crystal, theory, remark, reaction barrier measured from the adsorbed reactant [eV]
elementary step CHOH* + * → CH* + OH* on Si-terminated TiSi₂(111) in the C54 phase, optB88-vdW//rev-vdW-DF2, the same calculation in rev-vdW-DF2 missed its lab check, 0.31
the reaction CH3NHC* → CH3NC* + H* on Rh(111), r²SCAN+rVV10//rev-vdW-DF2, the same calculation in rev-vdW-DF2 missed its lab check; the slab's lower magnetic state isn't used, 1.32